Zn(BrO3)2 (P3), wavelength: 532 by crystal optics for second-harmonic generation (r2SCAN+rVV10's bands, shifted to HSE06's gap) → walk-off of the best phase-matched direction at 532 nm 10.2 degrees, birefringence at 532 nm 0.249, shortest phase-matched harmonic 235 nm
Zn2B2O5 (Cm), wavelength: 532 by crystal optics for second-harmonic generation (r2SCAN+rVV10's bands, shifted to HSE06's gap) → walk-off of the best phase-matched direction at 532 nm 1.9 degrees, birefringence at 532 nm 0.091, shortest phase-matched harmonic 244 nm
PON (Cc), wavelength: 532 by crystal optics for second-harmonic generation (r2SCAN's bands, shifted to HSE06's gap) → walk-off of the best phase-matched direction at 532 nm 2.9 degrees, birefringence at 532 nm 0.169, shortest phase-matched harmonic 188 nm